Calculated properties

## Si dangling bond (backed by three Si) with added SH near the interface of HfO2 on Si(001), distance from interface 1 0.6 Å, within Si, upper (001) face adjoining HfO₂
HISS results
remark: one site in one model; the site was built around H, so may be tight; a lower structure may be missing; not checked against measurements
passivation reaction energy (negative if exothermic) exchanging atoms with orthorhombic S8 and H2 molecules (Fermi level at mid-gap of Si): -0.95 eV
passivation reaction energy (negative if exothermic) from H2S, releasing 1/2 H2 (Fermi level at mid-gap of Si): -0.45 eV